[PBEsol ΔSCF on r2SCAN+rVV10 geometries] Ir(111), with a quarter layer of O in fcc hollows (2×2), Hf atom (bonded to 4 N, and to O and Ir of the surface) of intact adsorbed Hf(NMe2)4, coverage 0.98 per nm² (remark: its lab check passed, but had no case like this; its calibration, in a metal, may not carry over; less sure for a transition metal in a compound): Hf 4f7/2 binding energy (referenced to the Fermi level, calibrated to one measured line) = 14.99 eV